Q: What does LDA give for silver antimony diselenide (P4/mmm, #123)?
A: The volume is 23 Å^3/atom.